DFT results

A P monovacancy in Mg$_{3}$Si$_{6}$P$_{8}$ [P4$_{3}$32, no. 212] (Wyckoff 24e, x = 0.11, y = 0.14, z = 0.38) was studied in r2SCAN with HSE06 band edges (remark: further charges may be stable), where its number of unpaired electrons (q = +1) equals 0.00, its number of unpaired electrons (q = 0) equals 1 and its number of unpaired electrons (q = -1) equals 0.00.
A Te monovacancy in defect chalcopyrite CdAl$_{2}$Te$_{4}$ [I$\bar{4}$, no. 82] was studied in r2SCAN+rVV10 with HSE06 band edges, where its number of unpaired electrons (q = +2) equals 0.00, its number of unpaired electrons (q = 0) equals 0.00, its number of unpaired electrons (q = -1) equals 1 and its number of unpaired electrons (q = -2) equals 0.00.
Within r2SCAN+rVV10 with HSE06 band edges, Se vacancy in Ag2SnSeS2 [Cmc21] (remark: further charges may be stable) is found to have a number of unpaired electrons (q = 0) of 0.00 and a number of unpaired electrons (q = -1) of 1.
A N antisite on the S site in Sr(SCN)$_{2}$ [C2/c, no. 15] was studied in r2SCAN with HSE06 band edges, where its number of unpaired electrons (q = +1) equals 0.00, its number of unpaired electrons (q = 0) equals 1 and its number of unpaired electrons (q = -1) equals 0.00.
Within r2SCAN with HSE06 band edges, Li at the Zn position in strontium zinc palladium oxide (Sr$_{3}$ZnPdO$_{6}$) [R$\bar{3}$c, no. 167] (remark: further charges may be stable) is found to have a number of unpaired electrons (q = 0) of 1 and a number of unpaired electrons (q = -1) of 0.00.
Within r2SCAN with HSE06 band edges, F at the O position in scandium niobium oxide (ScNbO$_{4}$) [Pnc2, no. 30] (Wyckoff position 4c at (0.19, 0.21, 0.29)) (remark: further charges may be stable) is found to have a number of unpaired electrons (q = +1) of 0.00 and a number of unpaired electrons (q = 0) of 1.
Within r2SCAN with HSE06 band edges, Li on Si's site in alpha-Si3N4 [P31c] (site 6c at 0.08 0.51 0) is found to have a number of unpaired electrons (q = -3) of 0.00.
Within r2SCAN with HSE06 band edges, Al at the Si position in bridgmanite (MgSiO$_{3}$) (remark: further charges may be stable) is found to have a number of unpaired electrons (q = 0) of 1 and a number of unpaired electrons (q = -1) of 0.00.
Al on Mg's site in CuMgVO4 [Cmcm] was studied in r2SCAN with HSE06 band edges (remark: further charges may be stable), where its number of unpaired electrons (q = +1) equals 0.00 and its number of unpaired electrons (q = 0) equals 1.
Nb at the Hf position in sodium hafnium fluoride (Na$_{5}$Hf$_{2}$F$_{13}$) [C2/m, no. 12] was studied in r2SCAN with HSE06 band edges, where its number of unpaired electrons (q = +1) equals 0.00, its number of unpaired electrons (q = 0) equals 1 and its number of unpaired electrons (q = -1) equals 2.
Within r2SCAN+rVV10 with HSE06 band edges, Ti at the W position in 2H-WS$_{2}$ [P6$_{3}$/mmc, no. 194] is found to have a number of unpaired electrons (q = 0) of 0.00, a number of unpaired electrons (q = -1) of 1 and a number of unpaired electrons (q = -2) of 0.00.
Within r2SCAN with HSE06 band edges, a Si monovacancy in BeSiAsP [Cc, no. 9] (remark: further charges may be stable) is found to have a number of unpaired electrons (q = +2) of 0.00, a number of unpaired electrons (q = +1) of 1, a number of unpaired electrons (q = 0) of 0.00 and a number of unpaired electrons (q = -2) of 2.